Computed values

CoCrCl6 in C2, no. 5 by HSE => computed E_gap 3.23 eV
Y2Fe3 in Cmce, no. 64 by r²SCAN => magnetic moment 0.00 Bohr magnetons per atom
VCoGa in P-62m, no. 189 by r²SCAN => average QTAIM atomic volume of V 10.2 Å^3, average QTAIM atomic volume of Co 13.3 Å^3, average QTAIM atomic volume of Ga 13.4 Å^3
RbAgMoBr6 in C2/c, no. 15 by r2SCAN+U+rVV10 => nearest-neighbour bond length d(Mo–Br) 2.58 angstrom, nearest-neighbour bond length d(Ag–Br) 2.63 angstrom, nearest-neighbour bond length d(Rb–Br) 3.36 angstrom
Sr2Mn2Si2C in C2/m by r²SCAN => elastic constant C44 66.2 GPa, elastic constant C55 46.8 GPa, elastic constant C66 53.2 GPa, elastic constant C15 4.0 GPa, elastic constant C25 0.1 GPa, elastic constant C35 -21.1 GPa
Sm3Rh4Ge13 in Pm-3n, no. 223 by r²SCAN => occupation n_5d per Sm atom 2.3, DOS-weighted average of E − EF over occupied Sm 5d states -3.46 eV, occupation n_4d per Rh atom 8.3, DOS-weighted average of E − EF over occupied Rh 4d states -3.43 eV, occupation n_4s per Ge atom 1.5, DOS-weighted average of E − EF over occupied Ge 4s states -8.51 eV
Ni5Zn2Al in I4/mmm by r²SCAN => V/N 11.3 Å³/atom
LiGeTe2 in P-1, no. 2 by r2SCAN+rVV10 => slope of Eg versus pressure -90.3 meV/GPa, computed ∂Eg/∂(ln V) 1.94 eV, computed volume deformation potential of the minimum direct band gap -0.32 eV, B 21.5 GPa
Np2Rh3Ir3 in Pmmm by r²SCAN => bare plasma frequency ωpl 4.99 eV, vF,rms 4.15 ×10⁵ m/s, product of electrical resistivity ρ and carrier mean free path λ 8.94 ×10⁻¹⁶ Ω m², plasma frequency along the direction where it is lowest 4.10 eV, largest intraband plasma frequency 5.51 eV, electrical resistivity times electron mean free path (ρ·λ) for transport along the best axis 7.32 ×10⁻¹⁶ Ω m²
NiPd6Pt2 in C2/m, no. 12 by r²SCAN => magnetic moment 0.40 Bohr magnetons per atom
C14H11BrClNO in P-1, no. 2 by r2SCAN+rVV10 shifted to the HSE06 gap => principal refractive index at 589 nm (36° from a) 1.59, refractive index at 589 nm for light polarized at 35° to b 2.01, refractive index at 44° from [001] at a wavelength of 589 nm 2.53
C7H16N6O3 in P-1, no. 2 by HSE => computed E_gap 4.03 eV
Y4Ga2C in I4/mmm, no. 139 by r²SCAN => ρλ product along the least favorable axis 527 ×10⁻¹⁶ Ω m²
Ba3Ag4In7 in C2/m, no. 12 by r²SCAN => ρλ product along the least favorable axis 38.9 ×10⁻¹⁶ Ω m²
MgPtSi2 in P21/m by r²SCAN => V/N 16.7 Å³/atom
La2GeNbN5 in Cmc2_1, no. 36 by r2SCAN shifted to the HSE06 gap => index of refraction along a at a wavelength of 589 nm 3.27, index of refraction along b at a wavelength of 589 nm 3.01, index of refraction along c at a wavelength of 589 nm 2.96